## N on O's site with added H near the interface of amorphous SiO2 on amorphous InGaZnO4, 1.3 Å into the amorphous SiO2 from interface 1
HSE results
remark: one site in one model; the passivant doesn't stay bonded at the defect; not checked against measurements
E_b(H) referenced to H interstitial 4.1 Å inside a-SiO2, bound > 0, E_F = E_V of a-InGaZnO4: -0.10 eV